First-principles data

Sc2Au4Zn5 (space group Fmmm) by r²SCAN → avg. Bader charge (Sc) 1.66 e, avg. Bader charge (Au) -1.01 e, avg. Bader charge (Zn) 0.15 e